C₂H₈ONI in P1̄, No. 2; r2SCAN+rVV10; rms displacement at 298 K (C, a) 0.196 Å; rms displacement at 298 K (C, b) 0.171 Å; rms displacement at 298 K (C, c) 0.181 Å; rms displacement at 298 K (H, a) 0.248 Å; rms displacement at 298 K (H, b) 0.235 Å; rms displacement at 298 K (H, c) 0.241 Å
zircon-type EuCrO₄; PBEsol+U; electronic permittivity 4.08; ionic permittivity 4.34; refractive index 2.02; birefringence 0.166; reflectance below the gap 0.114; electronic polarisability 11.0 Å³ per formula unit
Cu₂CdGeTe₂Se₂ in C2, No. 5, electrons as charge carriers; r2SCAN+SOC (remark: The undoped crystal's own electrons and holes change the coefficient by 10 μV/K or more up to 10¹⁹ per cm³ at 600 K and up to 10¹⁹ at 900 K, and the second set's often at heavier doping and lower temperature too. Those values hang on the gap, and on giving electrons and holes the same relaxation time. r2SCAN usually makes a gap too narrow. HSE06 gives these bands a gap of 0.69 eV); highest power factor over relaxation time (300 K) 4.0 ×10¹⁰ W/(m K² s); highest power factor over relaxation time (600 K) 12 ×10¹⁰ W/(m K² s); highest power factor over relaxation time (900 K) 21 ×10¹⁰ W/(m K² s)
Ag₂SeF₆ in C2/m, No. 12, holes; r2SCAN+SOC; Seebeck coefficient at 600 K (doping 1e+18 per cm³) 677 μV/K; Seebeck coefficient at 600 K (doping 1e+19 per cm³) 479 μV/K; Seebeck coefficient at 600 K (doping 1e+20 per cm³) 284 μV/K; Seebeck coefficient at 600 K (doping 1e+21 per cm³) 114 μV/K
C49 HfSi2 in Cmcm; PBEsol+SOC; resistivity at 300 K (a) 15 μΩ cm; resistivity at 300 K (b) 38 μΩ cm; resistivity at 300 K (c) 12 μΩ cm [observed: resistivity = 45 μΩ cm (single crystal, high-purity bulk), resistivity = 62 μΩ cm (bulk material, depends strongly on preparation)]
Cs2PdI2Br4 in I4/mmm, at 300 K; r2SCAN+rVV10; median free path (heat carriers) 4.6 nm; median speed (heat carriers) 1.4 km/s; median lifetime (heat carriers) 3.2 ps
SrSnGeO₅ in C2/c, No. 15, holes; HSE06+SOC; Seebeck coefficient at 300 K (doping 1e+18 per cm³) 712 μV/K; Seebeck coefficient at 300 K (doping 1e+19 per cm³) 513 μV/K; Seebeck coefficient at 300 K (doping 1e+20 per cm³) 315 μV/K; Seebeck coefficient at 300 K (doping 1e+21 per cm³) 123 μV/K
chalcopyrite ZnSnP2 in I-42d, holes; HSE06+SOC; Seebeck coefficient at 900 K (doping 1e+18 per cm³) 671 μV/K; Seebeck coefficient at 900 K (doping 1e+19 per cm³) 473 μV/K; Seebeck coefficient at 900 K (doping 1e+20 per cm³) 280 μV/K; Seebeck coefficient at 900 K (doping 1e+21 per cm³) 112 μV/K
Sr₆CdSn(BO₃)₆ in R3̄, No. 148, electrons as charge carriers; r2SCAN+SOC; Seebeck coefficient at 600 K (doping 1e+18 per cm³) -515 μV/K; Seebeck coefficient at 600 K (doping 1e+19 per cm³) -319 μV/K; Seebeck coefficient at 600 K (doping 1e+20 per cm³) -140 μV/K
PdAuTeO6 in C2/c; DFT (r2SCAN); rms displacement at 298 K (Pd, a) 0.058 Å; rms displacement at 298 K (Pd, b) 0.061 Å; rms displacement at 298 K (Pd, c) 0.074 Å; rms displacement at 298 K (Au, a) 0.070 Å; rms displacement at 298 K (Au, b) 0.076 Å; rms displacement at 298 K (Au, c) 0.071 Å
Cu2MgSiSe2S2 in C2, holes; r2SCAN+SOC; Seebeck coefficient at 300 K (doping 1e+18 per cm³) 592 μV/K; Seebeck coefficient at 300 K (doping 1e+19 per cm³) 396 μV/K; Seebeck coefficient at 300 K (doping 1e+20 per cm³) 213 μV/K; Seebeck coefficient at 300 K (doping 1e+21 per cm³) 103 μV/K
YMoN₃ in Ama2, No. 40, electrons as charge carriers; HSE06+SOC; Seebeck coefficient at 900 K (doping 1e+18 per cm³) -650 μV/K; Seebeck coefficient at 900 K (doping 1e+19 per cm³) -452 μV/K; Seebeck coefficient at 900 K (doping 1e+20 per cm³) -255 μV/K; Seebeck coefficient at 900 K (doping 1e+21 per cm³) -77 μV/K